First-principles data

Q: What does DFT-r2SCAN give for orthorhombic Ba2RhPtSn4 (Amm2)?
A: The asymmetry parameter of the electric field gradient at Rh is 0.45, the Vzz(Pt) is 10.0 ×10²¹ V/m² and the asymmetry parameter of the electric field gradient at Pt is 0.94.

Task: estimate the DFT-r2SCAN result for monoclinic TaRhPt3 (C2/c).
Answer: asymmetry parameter of the electric field gradient at Ta 0.30

Task: estimate the DFT-r2SCAN result for tetragonal La2Ni3AuSb4 (P-4m2).
Answer: magnitude of e²qQ/h at the Au site 73.6 MHz and highest nuclear quadrupole resonance frequency of gold 36.8 MHz

Q: What does r2SCAN with HSE06 band edges give for the point defect Nb_Zr in tetragonal Ba4Zr3O10 (I4/mmm) (Wyck. 2a, frac. coords. 0 0 0, most defect-favoring growth limit) (remark: further charges may be stable)?
A: The E_form (EF at midgap) is -1.44 eV.

Task: estimate the DFT-r2SCAN result for hexagonal SrSO4 (P6422) (for T = 600 K).
Answer: median vg (heat carriers, lowest-κ direction) 2.2 km/s

Q: What does DFT-r2SCAN give for the neutral point defect V_Sn in A15 Zr3Sn (Sn-rich chemical potentials) (remark: ends as Zr on Sn's site beside a vacancy of Zr)?
A: The formation enthalpy is 3.6 eV.

Task: estimate the DFT-r2SCAN result for hexagonal Y7Pt3 (P63mc).
Answer: Vzz(Pt) 30.9 ×10²¹ V/m² and asymmetry parameter of the electric field gradient at Pt 0.24

Task: estimate the DFT-r2SCAN result for monoclinic Mg2Ir2Zn3 (C2/m).
Answer: Vzz(Ir) 19.4 ×10²¹ V/m² and asymmetry parameter of the electric field gradient at Ir 0.92

Q: What does r2SCAN with HSE06 band edges give for the point defect W_In in rhombohedral ZnInGaO4 (R3m) (remark: further charges may be stable)?
A: The zero-phonon energy for hole capture at a centre of charge +2 is 2.07 eV.

Task: estimate the r2SCAN+rVV10 with HSE06 band edges result for orthorhombic V2MoO8(010) covered by hexagonal Ho(0001) (remark: this method failed a lab check: a barrier's change between two metals on one substrate; 4f levels left out).
Answer: electron Schottky barrier -0.39 eV

Task: estimate the DFT-r2SCAN result for BaRhIrZn (R3m).
Answer: Vzz(Rh) 0.37 ×10²¹ V/m²

Task: estimate the HSE06 + spin-orbit coupling result for orthorhombic SrCaZnP2 (Cmc21).
Answer: undoped Seebeck coefficient at 900 K 19 μV/K

Task: estimate the DFT-r2SCAN result for the 193Ir Mössbauer spectrum of Ba3LaRuIrO9 (P63mc).
Answer: Ir Mössbauer ΔEQ 6.29 mm/s, Vzz(Ir) 40.8 ×10²¹ V/m² and asymmetry parameter of the electric field gradient at Ir 0.06

Task: estimate the DFT-r2SCAN result for tetragonal PtCu4Au2 (I4/mmm).
Answer: Vzz(Pt) 8.73 ×10²¹ V/m² and asymmetry parameter of the electric field gradient at Pt 0.00

Q: What does DFT-r2SCAN give for Ag2BiF6 (Pmn21)?
A: The Js is 0.085 T and the spin polarization at the Fermi level is -100 %.

Task: estimate the DFT-HSE06 result for the point defect Sb_Sn in monoclinic Cu6Zn3Sn3Se4S8 (Cm) (Wyckoff position 2a (0.0, 0, 0.51)).
Answer: (0/+) thermodynamic transition level above the valence band edge 0.45 eV and (0/+) thermodynamic transition level below the conduction band edge 0.47 eV